First-principles data

Task: estimate the LDA result for trigonal molybdenum tungsten sulfide MoWS$_4$ in P-3m1.
Answer: atomic volume 17 Å³ per atom